Computed values

r²SCAN predicts that Ba2H3At (No. 164) has an electron DOS mass m_de of 2.2 m_e, an effective DOS N_c (T = 300 K) of 8.4e+19 cm^-3, a gap to the next-higher conduction band of 0.39 eV, an effective hole mass of 0.50 m_e, a hole density-of-states effective mass of 0.88 m_e and an effective density of states at the valence band edge at 300 K of 2.1e+19 cm^-3.
r²SCAN gives Ra2SrV2O8 (R3m) an electron DOS mass m_de of 5.5 m_e, an effective DOS N_c (T = 300 K) of 3.2e+20 cm^-3, a gap to the next-higher conduction band of 0.21 eV, an effective hole mass of 6.4 m_e, a hole density-of-states effective mass of 17 m_e and an effective density of states at the valence band edge at 300 K of 1.7e+21 cm^-3.
r2SCAN+rVV10 predicts that CsLuZnSe3 (Cmcm) has an electron DOS mass m_de of 0.79 m_e, an effective DOS N_c (T = 300 K) of 1.8e+19 cm^-3, a gap to the next-higher conduction band of 0.34 eV, an effective hole mass of 0.62 m_e, a hole density-of-states effective mass of 1.1 m_e and an effective density of states at the valence band edge at 300 K of 2.8e+19 cm^-3.
r2SCAN+rVV10 predicts that C12H16N6O6 (P21/c) has an electron DOS mass m_de of 4.3 m_e, an effective DOS N_c (T = 300 K) of 2.3e+20 cm^-3, a gap to the next-higher conduction band of 0.00 eV, an effective hole mass of 5.7 m_e, a hole density-of-states effective mass of 8.5 m_e and an effective density of states at the valence band edge at 300 K of 6.3e+20 cm^-3.
r2SCAN+rVV10 predicts that ZrNiBa2S5 (No. 36) has an electron DOS mass m_de of 0.87 m_e, an effective DOS N_c (T = 300 K) of 2e+19 cm^-3, an energy distance to the next-lowest conduction band with the same spin orientation of 0.12 eV, an effective hole mass of 0.77 m_e, a hole density-of-states effective mass of 1.0 m_e and an effective density of states at the valence band edge at 300 K of 2.6e+19 cm^-3.
r²SCAN gives aragonite-type EuCO3 an electron DOS mass m_de of 0.68 m_e, an effective DOS N_c (T = 300 K) of 1.4e+19 cm^-3, an energy distance to the next-lowest conduction band with the same spin orientation of 0.65 eV, an energy distance to the bottom of the conduction band of opposite spin of 0.18 eV, an effective hole mass of 39 m_e and a hole density-of-states effective mass of 22 m_e.
r2SCAN+rVV10 gives TaK3Se2S2 (No. 42) an electron DOS mass m_de of 1.3 m_e, an effective DOS N_c (T = 300 K) of 3.6e+19 cm^-3, a gap to the next-higher conduction band of 0.09 eV, an effective hole mass of 1.3 m_e, a hole density-of-states effective mass of 1.3 m_e and an effective density of states at the valence band edge at 300 K of 3.8e+19 cm^-3.
r²SCAN gives Pd2LaH3 (No. 9) an electron DOS mass m_de of 2.3 m_e, an effective DOS N_c (T = 300 K) of 8.6e+19 cm^-3, a gap to the next-higher conduction band of 0.23 eV, an effective hole mass of 1.2 m_e, a hole density-of-states effective mass of 3.1 m_e and an effective density of states at the valence band edge at 300 K of 1.3e+20 cm^-3.
r²SCAN predicts that AgRb2F6 (No. 139) has an electron DOS mass m_de of 2.8 m_e, an effective DOS N_c (T = 300 K) of 1.2e+20 cm^-3, an energy distance to the next-lowest conduction band with the same spin orientation of 0.31 eV, an effective hole mass of 29 m_e, a hole density-of-states effective mass of 13 m_e and an effective density of states at the valence band edge at 300 K of 1.2e+21 cm^-3.
r²SCAN predicts that NpNa2O2Cl4 (No. 12) has an electron DOS mass m_de of 13 m_e, an effective DOS N_c (T = 300 K) of 1.2e+21 cm^-3, an energy distance to the next-lowest conduction band with the same spin orientation of 0.01 eV, an energy distance to the bottom of the conduction band of opposite spin of 0.50 eV, a hole density-of-states effective mass of 27 m_e and an effective density of states at the valence band edge at 300 K of 3.6e+21 cm^-3.
r2SCAN+U predicts that MnLi5Br8 (No. 65) has an electron DOS mass m_de of 5.8 m_e, an effective DOS N_c (T = 300 K) of 3.5e+20 cm^-3, an energy distance to the next-lowest conduction band with the same spin orientation of 2.92 eV, an effective hole mass of 12 m_e, a hole density-of-states effective mass of 9.6 m_e and an effective density of states at the valence band edge at 300 K of 7.5e+20 cm^-3.
r2SCAN+U+rVV10 predicts that MnHgTlCl5 (No. 15) has an electron DOS mass m_de of 2.1 m_e, an effective DOS N_c (T = 300 K) of 7.6e+19 cm^-3, an energy distance to the next-lowest conduction band with the same spin orientation of 0.09 eV, an effective hole mass of 3.2 m_e, a hole density-of-states effective mass of 4.2 m_e and an effective density of states at the valence band edge at 300 K of 2.2e+20 cm^-3.
r2SCAN+rVV10 predicts that Rb2NpBr4F2 (C2/m) has an electron DOS mass m_de of 24 m_e, an effective DOS N_c (T = 300 K) of 2.9e+21 cm^-3, an energy distance to the next-lowest conduction band with the same spin orientation of 0.05 eV, an effective hole mass of 13 m_e, a hole density-of-states effective mass of 8.0 m_e and an effective density of states at the valence band edge at 300 K of 5.7e+20 cm^-3.
r2SCAN+U gives Mn3Li2GeO8 (No. 12) an electron DOS mass m_de of 0.91 m_e, an effective DOS N_c (T = 300 K) of 2.2e+19 cm^-3, an energy distance to the next-lowest conduction band with the same spin orientation of 0.45 eV, an energy distance to the bottom of the conduction band of opposite spin of 0.42 eV, an effective hole mass of 2.4 m_e and a hole density-of-states effective mass of 4.2 m_e.
r2SCAN+rVV10 predicts that Rb4Ge(P2S6)2 (C2/c) has an electron DOS mass m_de of 3.0 m_e, an effective DOS N_c (T = 300 K) of 1.3e+20 cm^-3, a gap to the next-higher conduction band of 0.00 eV, an effective hole mass of 4.4 m_e, a hole density-of-states effective mass of 5.6 m_e and an effective density of states at the valence band edge at 300 K of 3.3e+20 cm^-3.
r2SCAN+rVV10 predicts that MgBr2·4H2O (No. 14) has an electron DOS mass m_de of 0.39 m_e, an effective DOS N_c (T = 300 K) of 6e+18 cm^-3, a gap to the next-higher conduction band of 2.28 eV, an effective hole mass of 2.3 m_e, a hole density-of-states effective mass of 3.3 m_e and an effective density of states at the valence band edge at 300 K of 1.5e+20 cm^-3.
r2SCAN+rVV10 predicts that C7H8N2 (No. 82) has an electron DOS mass m_de of 8.8 m_e, an effective DOS N_c (T = 300 K) of 6.6e+20 cm^-3, a gap to the next-higher conduction band of 0.05 eV, an effective hole mass of 29 m_e, a hole density-of-states effective mass of 23 m_e and an effective density of states at the valence band edge at 300 K of 2.7e+21 cm^-3.
r2SCAN+U predicts that ordered K0.5Li0.5MnF3 (No. 146) has an electron DOS mass m_de of 0.41 m_e, an effective DOS N_c (T = 300 K) of 6.6e+18 cm^-3, an energy distance to the next-lowest conduction band with the same spin orientation of 1.51 eV, an energy distance to the bottom of the conduction band of opposite spin of 0.04 eV, an effective hole mass of 50 m_e and a hole density-of-states effective mass of 22 m_e.
r2SCAN+rVV10 predicts that Ac3SbN2 (Cmcm) has an electron DOS mass m_de of 0.48 m_e, an effective DOS N_c (T = 300 K) of 8.5e+18 cm^-3, a gap to the next-higher conduction band of 0.15 eV, an effective hole mass of 0.50 m_e, a hole density-of-states effective mass of 1.1 m_e and an effective density of states at the valence band edge at 300 K of 3e+19 cm^-3.
r2SCAN+rVV10 predicts that SnTiS3 (No. 62) has an electron DOS mass m_de of 2.6 m_e, an effective DOS N_c (T = 300 K) of 1.1e+20 cm^-3, a gap to the next-higher conduction band of 0.00 eV, an effective hole mass of 0.60 m_e, a hole density-of-states effective mass of 0.97 m_e and an effective density of states at the valence band edge at 300 K of 2.4e+19 cm^-3.
r2SCAN+rVV10 gives Cs2NpBr6 (Fm-3m) an electron DOS mass m_de of 11 m_e, an effective DOS N_c (T = 300 K) of 9.4e+20 cm^-3, an energy distance to the next-lowest conduction band with the same spin orientation of 0.00 eV, an effective hole mass of 14 m_e, a hole density-of-states effective mass of 11 m_e and an effective density of states at the valence band edge at 300 K of 9.7e+20 cm^-3.
r2SCAN+rVV10 gives AgCuZnSnSe4 (I-4) an electron DOS mass m_de of 0.040 m_e, an effective DOS N_c (T = 300 K) of 2e+17 cm^-3, a gap to the next-higher conduction band of 1.82 eV, an effective hole mass of 0.63 m_e, a hole density-of-states effective mass of 0.88 m_e and an effective density of states at the valence band edge at 300 K of 2.1e+19 cm^-3.
r2SCAN+rVV10 gives HgAsS2Br (P21/m) an electron DOS mass m_de of 1.5 m_e, an effective DOS N_c (T = 300 K) of 4.7e+19 cm^-3, a gap to the next-higher conduction band of 1.08 eV, an effective hole mass of 0.30 m_e, a hole density-of-states effective mass of 2.8 m_e and an effective density of states at the valence band edge at 300 K of 1.2e+20 cm^-3.
r²SCAN gives magnesite (MgCO3) an electron DOS mass m_de of 2.0 m_e, an effective DOS N_c (T = 300 K) of 7.2e+19 cm^-3, a gap to the next-higher conduction band of 0.08 eV, an effective hole mass of 3.4 m_e, a hole density-of-states effective mass of 16 m_e and an effective density of states at the valence band edge at 300 K of 1.5e+21 cm^-3.
r²SCAN gives AmI3O9 (No. 14) an electron DOS mass m_de of 12 m_e, an effective DOS N_c (T = 300 K) of 9.9e+20 cm^-3, an energy distance to the next-lowest conduction band with the same spin orientation of 0.00 eV, an energy distance to the bottom of the conduction band of opposite spin of 1.54 eV, an effective hole mass of 47 m_e and a hole density-of-states effective mass of 11 m_e.
r²SCAN gives AgRhF4 (P21/c) an electron DOS mass m_de of 4.4 m_e, an effective DOS N_c (T = 300 K) of 2.3e+20 cm^-3, a gap to the next-higher conduction band of 0.69 eV, an effective hole mass of 2.4 m_e, a hole density-of-states effective mass of 2.8 m_e and an effective density of states at the valence band edge at 300 K of 1.2e+20 cm^-3.
r²SCAN gives Pb6O10B3F (No. 57) an electron DOS mass m_de of 0.59 m_e, an effective DOS N_c (T = 300 K) of 1.1e+19 cm^-3, a gap to the next-higher conduction band of 0.05 eV, an effective hole mass of 3.1 m_e, a hole density-of-states effective mass of 4.2 m_e and an effective density of states at the valence band edge at 300 K of 2.2e+20 cm^-3.
r2SCAN+rVV10 gives C18H12BrN5O (No. 2) an electron DOS mass m_de of 8.2 m_e, an effective DOS N_c (T = 300 K) of 5.9e+20 cm^-3, a gap to the next-higher conduction band of 0.01 eV, an effective hole mass of 26 m_e, a hole density-of-states effective mass of 9.7 m_e and an effective density of states at the valence band edge at 300 K of 7.6e+20 cm^-3.
r2SCAN+rVV10 predicts that PaRbBr5 (No. 15) has an electron DOS mass m_de of 12 m_e, an effective DOS N_c (T = 300 K) of 1e+21 cm^-3, an energy distance to the next-lowest conduction band with the same spin orientation of 0.10 eV, a hole density-of-states effective mass of 27 m_e, an effective density of states at the valence band edge at 300 K of 3.4e+21 cm^-3 and a VB1–VB2 splitting in the spin channel of the VBM of 2.02 eV.
r²SCAN predicts that Sr3AtO7 (No. 8) has an electron DOS mass m_de of 0.38 m_e, an effective DOS N_c (T = 300 K) of 6e+18 cm^-3, an energy distance to the next-lowest conduction band with the same spin orientation of 0.62 eV, an energy distance to the bottom of the conduction band of opposite spin of 0.11 eV, an effective hole mass of 5.0 m_e and a hole density-of-states effective mass of 2.9 m_e.
r²SCAN gives V4Y3GdO16 (No. 21) an electron DOS mass m_de of 0.91 m_e, an effective DOS N_c (T = 300 K) of 2.2e+19 cm^-3, an energy distance to the next-lowest conduction band with the same spin orientation of 0.36 eV, an energy distance to the bottom of the conduction band of opposite spin of 0.03 eV, an effective hole mass of 4.6 m_e and a hole density-of-states effective mass of 6.0 m_e.
r2SCAN+rVV10 predicts that PbK6I8 (No. 225) has an electron DOS mass m_de of 1.8 m_e, an effective DOS N_c (T = 300 K) of 6e+19 cm^-3, a gap to the next-higher conduction band of 0.34 eV, an effective hole mass of 3.4 m_e, a hole density-of-states effective mass of 7.5 m_e and an effective density of states at the valence band edge at 300 K of 5.1e+20 cm^-3.